Simulation summary

When an N atom (bonded to 3 Rh of the surface) of reacted NF3 (split into N (on Rh) and 3 × F (on Rh)) on uncovered (111) face of rhodium (coverage 1.01 per nm²) is calculated with r2SCAN ΔSCF on r2SCAN+rVV10 geometries (remark: its lab check passed, but had no case like this; other products may be lower), the binding energy of the N 1s photoemission line (zero at the Fermi level, calibrated using one measured line) is 397.33 eV.
We ran rev-vdW-DF2 on Al(N(CH3)2)(CH3)2 adsorbed on Al-terminated Al3Ta(110) (remark: some starts fell apart, so it may be short-lived) and found that its maximum C–N bond distance in the adsorbate is 1.48 Å.
We ran ωB97M-V//ωB97X-D3(BJ) on gaseous ScH(NHMe) (name: hydrido(methylamido)scandium) (remark: not checked against measurements) and found that its first adiabatic ionization energy is 5.94 eV.
When the gas-phase dissociative electron attachment e⁻ + MgCl(OSiMe3) → MgCl⁻ + OSiMe3 is calculated with ωB97M-V//ωB97X-D3(BJ) (remark: not checked against measurements), the 0 K thermochemical threshold energy is 3.34 eV.
We ran r2SCAN ΔSCF on a Ga atom (neighbours O at 1.84, 1.85 and 1.87 Å; H at 1.64 Å; nearest metal Zn at 3.01 Å; 1.64 Å from the defect) at an O vacancy holding two H (charge +2; as one H on metal and a hydroxyl; the missing O was bonded to 1 In, 1 Ga and 1 Zn; nearest metals Zn at 1.7 Å, Ga at 2.0 Å, In at 2.8 Å, Zn at 3.3 Å and Zn at 3.3 Å) in amorphous In-Ga-Zn oxide (In:Ga:Zn = 5:1:6) (remark: not checked against measurements; a learned potential made the glass; without the cell's charged background, about 0.2 eV higher per unit of positive charge) and found that its EB(Ga 2p) − ⟨EB(Ga 2p, defect-free film)⟩ is 0.27 eV.
When CH3CHOH(a) → CH2CHOH(a) + H(a) on the Ir(111) facet is calculated with harmonic transition-state theory on r2SCAN+rVV10//rev-vdW-DF2 (remark: the same calculation in rev-vdW-DF2 missed its lab check on barriers), the log10 of the forward rate constant in s⁻¹ at 200 °C is 8.2, the log10 of the forward rate constant in s⁻¹ at 300 °C is 9.0, the log10 of the forward rate constant in s⁻¹ at 400 °C is 9.5 and the log₁₀(k_−1/s⁻¹), reverse step, per site with θ = 1 for each reacting adsorbate, T = 300 °C is 6.0.
We ran CCSD(T)//ωB97X-D3(BJ) on dissociative ionization of gaseous CF3CH2CF3 into CF3CHCF3 + H⁺ + 2 e⁻ by electron impact (parent molecule: 1,1,1,3,3,3-hexafluoropropane) and found that its 0 K thermochemical threshold energy is 18.11 eV.
When the gas-phase dissociative electron attachment e⁻ + SiH(SH) → Si(SH) + H⁻ is calculated with PBE0-D3(BJ)//ωB97X-D3(BJ) (remark: not checked against measurements), the 0 K thermochemical threshold energy is 2.45 eV.
We ran HSE06 on r2SCAN geometries on a Zn atom (bonded to 4 O; 3.89 Å from the defect) at interstitial H (charge +1; as a hydroxyl; nearest metals Ga at 2.4 Å, Zn at 2.6 Å, Zn at 2.7 Å, Zn at 2.8 Å and Ga at 3.2 Å) in amorphous indium gallium zinc oxide with an atomic ratio of In:Ga:Zn = 1:3:6 (remark: such values missed their lab check; a learned potential made the glass) and found that its nuclear quadrupole coupling constant C_Q of ⁶⁷Zn is 15.9 MHz.
When the reaction CH3C(CH)NC* + O* → CH3C(C)NC* + OH* on Ni(111) is calculated with r2SCAN+rVV10//rev-vdW-DF2 (remark: not checked against measurements), the energy of reaction with all species adsorbed separately is -0.07 eV.
When a silicon–hydrogen defect pair (Si_In–H_i) in bixbyite indium(III) oxide (in its lowest form at each charge) is calculated with HSE06 (remark: not checked against measurements), the E_f(strained) − E_f(unstrained) for q = +2 at EF = E_VBM, hydrostatic ΔV/V0 = -1.5% is -74 meV, the E_f(strained) − E_f(unstrained) for q = +2 at EF = E_VBM, hydrostatic ΔV/V0 = +1.5% is 58 meV, the ΔEf at -2% biaxial strain in the (001) plane, lowest-energy defect orientation, q = +2, EF = E_VBM is -119 meV, the ΔEf at +2% biaxial strain in the (001) plane, lowest-energy defect orientation, q = +2, EF = E_VBM is 8 meV, the ΔE_form (-1% strain, uniaxial stress ∥ [110], q = +2, EF at VBM, most stable orientation) is -40 meV and the ΔE_form (+1% strain, uniaxial stress ∥ [110], q = +2, EF at VBM, most stable orientation) is -27 meV.
When α-NbPd3 is calculated with PBEsol (remark: not checked against measurements), the electron-phonon coupling constant λ is 0.233, the transport electron-phonon coupling constant λtr along a is 0.229, the c-axis transport electron–phonon coupling constant is 0.221 and the ω_log is 17.7 meV.
When the Σ37 (750)[001] symmetric tilt grain boundary in fcc Al is calculated with r²SCAN, the distance from the centre of the largest interstitial void to the nearest atomic nucleus is 2.29 Å.
We ran r2SCAN-D4/SMD//B3LYP-D4 with 12 explicit outer waters on [Ru(H2O)6]³⁺(aq) + C7H4O3²⁻(aq) ⇌ [Ru(C7H4O3)(H2O)4]⁺(aq) + 2 H2O (ligand, in any protonation state: salicylate) (remark: the same calculation in ωB97M-V/SMD missed its lab check; the method's mean absolute error on like measurements is 1.9 log units) and found that its binding constant expressed as log10 K at 25 °C is 18.6.
When the gas-phase reaction Al(iPr-amd)(CH3)2 → Al(iPr-amd)(CH3) + CH3 (iPr-amd: N,N'-diisopropylacetamidinate) is calculated with r2SCAN-D4//PBE0-D3(BJ) (remark: not checked against measurements), the reaction enthalpy ΔrH at T = 298 K is 330.9 kJ/mol.
We ran r2SCAN+rVV10//rev-vdW-DF2 on SiC adsorbed at the (011) face of PtSi with Si termination (axis convention b < a < c) (remark: the same calculation in rev-vdW-DF2 missed its lab check) and found that its ΔEf (vs. CH4(g), SiH4(g), H2(g)) is 2.93 eV.